Computed values

We ran PBE on Nd₂La₃Sb₃ [P6₃/mcm] (remark: 4f moments left out) and found that its magnetic moment per atom is 0.00 Bohr magnetons per atom.
We ran r2SCAN on FeAc₃Sb₆ [C222] and found that its atomic volume is 32.0 A^3/atom.
When divanadium hydride [P4/nmm] is calculated with PBE, the D_calc is 5.82 g/cm3, the cohesive energy E_c is 4.49 eV/atom and the electronic density of states at the Fermi level N(E_F) is 0.77 per eV per atom.
When Cu₄CaP₂ [R3̄m] is calculated with HSE06, the D_calc is 5.62 g/cm3 and the ΔE vs. competing phases is 23 meV/atom.
When LiMg2Os3 [R-3m] is calculated with r2SCAN, the E_f is 0.13 eV/atom.
We ran r²SCAN+rVV10 on Mn3V7O10 [P2/m] and found that its max. atomic moment is 4.11 μB, its spontaneous magnetization is 0.00 T and its E(lowest non-FM order) − E(FM) is -326 meV per magnetic atom.
We ran r2SCAN on Os₄ReV₃Si [R3̄] and found that its atomic volume is 13.5 A^3/atom.
We ran r2SCAN on Al₄Ni₂MgSc [Amm2] and found that its G-modulus is 66 GPa and its Young's modulus is 164 GPa.
We ran r²SCAN+U on FeOF [P31m] and found that its ΔE vs. competing phases is 50 meV/atom.
When Tl₃TaPo₄ [I4̄3m] is calculated with r²SCAN+rVV10, the E_f is -0.15 eV/atom.
We ran optB86b-vdW on AgP3Se6 [R3] and found that its D_calc is 4.76 g/cm3 and its ΔE vs. competing phases is 9 meV/atom.
When Sr2HfGeO6 [C2/m] is calculated with r²SCAN+rVV10, the D_calc is 7.11 g/cm3, the ΔE vs. competing phases is -14 meV/atom and the cohesive energy E_c is 6.33 eV/atom.